Simulation summary

[hybrid DFT (HSE06)] RhAuGeSeS3 (space group C2/m): V/N = 19 Å³/atom
[DFT (PBEsol)] CuSr2 (space group I4/mcm), (101) facet, 7.7-Å-thick slab: theoretical energy gap = 0.0 eV
[MS0] CaRa2SeO6 (space group Fm-3m): CBM effective mass = 0.46 mₑ
[SevenNet-l3i5+D3(BJ) (machine-learned potential)] InSbS (space group Cm): E_form = -0.3 eV per atom
[DFT (r2SCAN)] cadmium oxide (CdO) (space group P6_3/mmc), (0001) facet, 9.5-Å-thick slab: EA = 4.7 eV
[PBEsol+U] zinc molybdate (ZnMoO4) (space group P2_1/c), vanadium-for-molybdenum substitution, sublattice concentration 1/4: total magnetization of the cell = 1 μB, largest on-site spin moment = 0.228 μB
[OFR2] Zn7Ru9Sb8 (space group Fm-3m), In_Zn (8-fold site), sublattice concentration 1/7 (remark: doubtful: it includes the strain energy of another functional's geometry): substitution energy = 0.9 eV
[DFT (r2SCAN)] red lead (Pb3O4) (space group P4_2/mbc), Ge_Pb (6-fold site), sublattice concentration 1/12: lattice parameter a = 8.810 Å, lattice parameter c = 6.458 Å, ⟨d⟩ from the doped site to its 6 NNs = 1.938 Å, relative variation of the volume per atom = -4.598 %
[TASK] TlSbF6 (space group C2/m), (100) surface, 7.6 Å film: IP = 9.4 eV
[hybrid DFT (HSE06)] Cu3Pt (space group C2/m), V_Cu (q = 0) (site 3 of 3), 32-site supercell: DOS near E_F (about ±0.4 eV) = 0.205 states/eV per atom
[DFT (r2SCAN)] Ta4HfC3N (space group Cm): mass density = 14.28 g/cm^3, average nearest-neighbour interatomic distance = 2.152 Å, lattice parameter a = 9.969 Å, lattice parameter b = 4.453 Å, lattice parameter c = 7.046 Å, conventional unit cell angle β = 134.9 °
[HSEsol] Cu3SbSe4 (space group I-42m), Ru substituting for Sb, 1 in 4: DOS near E_F (about ±0.4 eV) = 0.161 states/eV per atom
[HISS] AuCsSe3 (space group C2/c), (010) facet, 13.1-Å-thick slab: EA = 3.4 eV
[TM] Ti2Ge (space group P4/nmm), V_Ti (q = 0) (8-fold site), Ti-rich case, periodic cell with 24 atoms (remark: doubtful: it includes the strain energy of another functional's geometry): E_form = 1.8 eV
[DFT (LDA)] ZnCd3S2Se2 (space group Amm2), (010) facet, 15.8-Å-thick slab: IP = 5.1 eV
[hybrid DFT (HSE06)] Mg2YAs2 (space group P-3m1), (11-20) surface, 10.7 Å film: theoretical energy gap = 0.0 eV
[PBEsol+DMFT] RuSc6Se2 (space group P-62m): maximum dynamically screened moment of a d shell in the paramagnetic state = 0.062 μB, max. d-shell μ_inst = 1.477 μB, mass enhancement factor = 1.013
[hybrid DFT (HSE06)] InPd4Sc2Y (space group R-3m), Sc_Y (q = 0), 32-site supercell, all Δμ = 0 relative to the elemental phases (remark: doubtful: it includes the strain energy of another functional's geometry): E_form = -0.3 eV
[OFR2] RhIrLaAs2 (space group P4/nmm): DOS near E_F (about ±0.2 eV) = 0.701 states/eV per atom
[SevenNet-0 (machine-learned potential)] strontium tellurate (SrTeO4) (space group C2/c), (001) facet, 6.2-Å-thick slab: surface energy per unit area = 0.8 J/m^2
[DFT (r2SCAN)] ZnNi3La2Si4 (space group C222), Mn_Ni (5-fold site), sublattice concentration 1/9: substitution energy = 1.0 eV
[BEEF-vdW] Mo3Ta (space group P4/nmm), Zr_Ta, sublattice concentration 1/8 (remark: doubtful: it includes the strain energy of another functional's geometry): substitution energy = 0.4 eV
[DFT (PBEsol)] Fe2PtNi4 (space group Cm), (010) surface, 3.9 Å film: theoretical energy gap = 0.0 eV
[MACE-MPA-0 (machine-learned potential)] Co7Rh2NbTa2 (space group P4mm), Ta_Nb (q = 0), 48-site supercell, all Δμ = 0 relative to the elemental phases: E_form = -0.3 eV